* Sc2Zn3Ge [R-3m]: OFR2 N(E) within ~0.2 eV of EF 0.658 states/eV per atom
* Fe5S4 [I4/m]: PBEsol+SOC N(E) within ~0.2 eV of EF 1.065 states/eV per atom, largest on-site spin moment 2.688 μB, maximum absolute m_orb over all atomic sites 0.067 μB
* Bi2TbLi3 [P-3m1, #164]: DFT-PBEsol N(E) within ~0.2 eV of EF 1.280 states/eV per atom, spin polarization near EF -93.78 %, largest on-site spin moment 5.796 μB
* AlInGe2 [P4/mmm, #123]: DFT-PBEsol N(E) within ~0.2 eV of EF 0.411 states/eV per atom, average band velocity magnitude at EF 10.32 10⁵ m/s, ħω_p (directional average) 9.253 eV, intraband plasma frequency ωp (E ∥ ab) 10.20 eV, c-axis Drude plasma frequency 6.981 eV, direction-averaged ρλ 7.523 10⁻¹⁶ Ω m²
* KBaTi2O6 [Pmm2]: DFT-HSE06 N(E) within ~0.2 eV of EF 0.279 states/eV per atom
* Zr3S4Te2 [P-3m1], -1% biaxial strain in the (0001) plane: DFT-HSE06 N(E) within ~0.2 eV of EF 0.163 states/eV per atom
* InGa2N2As [P3m1]: DFT-HSE06 N(E) within ~0.2 eV of EF 0.070 states/eV per atom, shear modulus (VRH average) 50.43 GPa, VRH Young's modulus 132.0 GPa, C11 189.3 GPa, C12 79.23 GPa, C13 64.45 GPa
* MoN [P-62m]: HISS N(E) within ~0.2 eV of EF 0.581 states/eV per atom
* Bi3GaP4 [Pm]: DFT-PBEsol N(E) within ~0.2 eV of EF 0.265 states/eV per atom
* MoZrSi2 [Pmm2, #25]: DFT-PBEsol N(E) within ~0.2 eV of EF 0.457 states/eV per atom, average band velocity magnitude at EF 5.359 10⁵ m/s, shear modulus (VRH average) 63.73 GPa, VRH Young's modulus 168.7 GPa, ħω_p (directional average) 4.995 eV, direction-averaged ρλ 12.26 10⁻¹⁶ Ω m²
* Li2MgCd [Fm-3m]: HSE12s N(E) within ~0.2 eV of EF 0.331 states/eV per atom, average band velocity magnitude at EF 10.75 10⁵ m/s
* Ga6PtCa [P4/mmm, #123]: DFT-PBEsol N(E) within ~0.2 eV of EF 0.296 states/eV per atom, shear modulus (VRH average) 29.94 GPa, VRH Young's modulus 79.58 GPa, C11 117.8 GPa, C12 38.97 GPa, C13 67.56 GPa
* TiWSiGe3 [Amm2, #38]: EV93 N(E) within ~0.2 eV of EF 0.382 states/eV per atom
* Sn2AgMgSr [I-4m2, #119]: r2SCAN+D3(BJ) N(E) within ~0.2 eV of EF 0.209 states/eV per atom
* SnCuPdZr [F-43m, #216]: DFT-PBEsol N(E) within ~0.2 eV of EF 0.357 states/eV per atom, average band velocity magnitude at EF 6.370 10⁵ m/s, shear modulus (VRH average) 33.26 GPa, VRH Young's modulus 92.82 GPa, C11 163.4 GPa, C12 139.9 GPa
* Ir3Pt [Cmmm, #65]: DFT-HSE06 N(E) within ~0.2 eV of EF 0.881 states/eV per atom, average band velocity magnitude at EF 5.860 10⁵ m/s